1. O-decorated bcc Mo Σ11(332)[1-10] symmetric tilt GB, interstitial solute, areal density 4.3 nm⁻²: r2SCAN + Landauer transport (remark: this method missed its lab check on pure metals' clean boundaries; may not be converged) specific resistance added to the clean boundary's 0.401 fΩ m², specific resistance 1.32 fΩ m², mean electron reflection probability 61.3 %, Landauer conductance per area 0.4659 ×10¹⁵ S/m²
2. S solutes at the symmetric Σ11 (113)[1-10] tilt boundary in fcc Cu, occupying Cu lattice sites, 4.72 solutes per nm²: r2SCAN + Landauer transport (remark: this method missed its lab check on pure metals' clean boundaries; may not be converged) specific resistance added to the clean boundary's 0.676 fΩ m², specific resistance 0.741 fΩ m², mean electron reflection probability 45.7 %, Landauer conductance per area 0.6166 ×10¹⁵ S/m²